First-principles data

Experiment gives unstrained PbO2 (P42/mnm) a density of 9.643 g/cm³ (293 K). When lead dioxide in Pnma (biaxial ε_∥ = -1.5%, (010) plane) is calculated with DFT (r2SCAN), the a-axis lattice constant is 7.979 Å, the b lattice parameter is 3.565 Å, the length of lattice vector c is 5.558 Å, the mass density is 10.05 g/cm³, the average nearest-neighbor distance ⟨d_NN⟩ is 2.207 Å and the shortest Pb nearest-neighbour distance is 2.206 Å.
When C6H6Br2N2O in P-1 is calculated with r2SCAN+D3(BJ)-ATM (remark: doubtful), the electron band mass is 5.32 mₑ.
When SrCd4Ge3 in P4/mmm is calculated with DFT (PBEsol) (remark: without LO-TO splitting), the highest-frequency Γ mode without LO–TO splitting is 230 cm⁻¹.
We ran hybrid DFT (HSE06) on Cu3IrGa8 in Pm-3m and found that its aggregate compressional wave velocity V_P is 4.197 km s⁻¹, its polycrystalline shear wave velocity is 2.144 km s⁻¹ and its Debye temperature (elastic) is 280.7 K.
We ran PET-OMAD-S (machine-learned potential) on CuW3 in Immm and found that its ΔH_f is 0.32 eV/atom.
We ran mBEEF on Cs2RuF6 in Fm-3m and found that its magnetization M is 0.22 μB per atom.
When MnBeZn2S4 in I-42m (on the lattice of MgBeZn2S4) is calculated with optB86b-vdW, the largest atomic spin magnetic moment is 4.210 Bohr magnetons.
We ran DFT (r2SCAN) on HfZrPt2AlBi in I-4 (+2% uniaxial strain parallel to [001]) and found that its orientationally averaged effective hole mass (harmonic average) is 0.514 mₑ, its strain energy per atom is 3.729 meV per atom and its longitudinal stress in uniaxial tension (+) or compression (−) is 2.802 GPa.
Measurements on SiO2 (alpha quartz, P3121) find a formation enthalpy of -910.94 kJ/mol, or -3.1471 eV/atom. We ran hybrid DFT (HSE06) on silica in I4_1/amd (initial structure: I41/amd) (remark: doubtful: it includes the strain energy of another functional's geometry) and found that its ΔH_f is -2.91 eV/atom.
We ran DFT-LDA on K2ZrPoO6 in P4/mmm (P4/mmm ordering, 33% unlike pairs) and found that its density of electronic states g(E) within roughly 0.4 eV on either side of the Fermi level is 0.480 states/eV per atom.
We ran HISS on Zr2CoRuSi2 in C2/m and found that its density of electronic states g(E) within roughly 0.2 eV on either side of the Fermi level is 0.296 states/eV per atom, its G_VRH is 121.5 GPa, its Young's modulus E in the Hill approximation is 304.3 GPa, its Hill-averaged Poisson ratio is 0.253, its aggregate compressional wave velocity V_P is 7.083 km s⁻¹ and its polycrystalline shear wave velocity is 4.075 km s⁻¹.
When La2Pd2Au3 in C2/m is calculated with vdW-DF-cx, the density of electronic states g(E) within roughly 0.2 eV on either side of the Fermi level is 0.446 states/eV per atom.
We ran MACE-MPA-0 (machine-learned potential) on Mn4Fe2PtNi3 in P4mm and found that its lowest zone-center optical phonon frequency (negative if imaginary) is 73.36 cm⁻¹.
When Bi8Te3 in R-3m (-0.5% biaxial strain in the (0001) plane) is calculated with DFT (r2SCAN), the lattice strain perpendicular to the (0001) planes is 0.758 %.
When hcp cobalt in P6_3/mmc (uniaxial [1-100] strain of -2.4%, laterally clamped) is calculated with DFT (PBEsol), the average nearest-neighbor distance ⟨d_NN⟩ is 2.408 Å, the shortest Co nearest-neighbour distance is 2.408 Å and the longest Co–neighbour distance in the first coordination sphere is 2.452 Å.
We ran DFT (PBEsol) on KScTe2 in R-3m and found that its G_VRH is 20.03 GPa, its Young's modulus E in the Hill approximation is 50.06 GPa, its single-crystal elastic constant C11 is 63.15 GPa, its single-crystal elastic constant C12 is 17.71 GPa and its single-crystal elastic constant C13 is 20.64 GPa.
We ran DFT (r2SCAN) on MnP-type nickel monosilicide in Pnma and found that its longest Ni–neighbour distance in the first coordination sphere is 2.696 Å.
We ran PET-OMat-S (machine-learned potential) on Zn2Ge3 in C2/m and found that its G_VRH is 13.46 GPa, its Young's modulus E in the Hill approximation is 37.63 GPa, its Hill-averaged Poisson ratio is 0.397, its aggregate compressional wave velocity V_P is 3.546 km s⁻¹, its polycrystalline shear wave velocity is 1.464 km s⁻¹ and its Debye temperature (elastic) is 186.7 K.
We ran GAM on Ga2Al2P3Sb in Cm and found that its ΔH_f is -0.06 eV/atom.
When YAuO2 in P63/mmc (+1.5% uniaxial strain along [11-20]) is calculated with DFT (PBEsol), the atomic volume is 16.3 Å^3/atom.
We ran DFT (PBEsol) on V2Cu3Ni3 in Pmmm and found that its atomic volume is 11.6 Å^3/atom.
As measured, unstrained Mo2GaC (MAX phase, P63/mmc) has a band gap of 0 eV (a metal, no gap). We ran DFT (r2SCAN) on MAX-phase Mo2GaC (+2.25% [1-100]/[11-20] shear strain) and found that its calculated band gap is 0.00 eV.
We ran SOGGA on HfZr2Ni4Ge2Si2 in Immm and found that its ΔH_f is -0.93 eV/atom.
We ran optPBE-vdW on Mg4Pd3Cd in R-3m and found that its ΔH_f is -0.58 eV/atom.
We ran r2SCAN+D3(BJ) on In4PbGe3Te4 in Pm and found that its ΔH_f is -0.24 eV/atom.
We ran MACE-MPA-0 (machine-learned potential) on Ni2Co3Cu3Al2 in Pm (remark: without LO-TO splitting) and found that its highest-frequency Γ mode without LO–TO splitting is 458 cm⁻¹.
When ZnCu2In2S5 in P1 is calculated with DFT (PBEsol), the atomic volume is 20.4 Å^3/atom.
We ran DFT (r2SCAN) on Ga4NP3 in P3m1 (-1% uniaxial strain parallel to [1-100]) and found that its a-axis lattice constant is 3.672 Å, its length of lattice vector c is 12.16 Å, its mass density is 4.479 g/cm³, its average nearest-neighbor distance ⟨d_NN⟩ is 2.196 Å, its shortest N nearest-neighbour distance is 1.961 Å and its longest N–neighbour distance in the first coordination sphere is 2.204 Å.
When CsNpCuS3 in Cmcm is calculated with DFT-LDA, the density of electronic states g(E) within roughly 0.4 eV on either side of the Fermi level is 1.058 states/eV per atom, the spin polarization near the Fermi level is 99.94 % and the largest atomic spin magnetic moment is 2.850 Bohr magnetons.
We ran DFT-LDA on TiPdGe in Pnma and found that its density of electronic states g(E) within roughly 0.4 eV on either side of the Fermi level is 0.453 states/eV per atom.
When AgAu3In in P-1 (on the lattice of AgCu3In) is calculated with DFT (PBEsol), the average nearest-neighbor distance ⟨d_NN⟩ is 2.519 Å and the d_avg (Au site to first-shell neighbours) is 2.750 Å.
We ran TPSS on GaAl3P3As in R3m and found that its atomic volume is 21.3 Å^3/atom.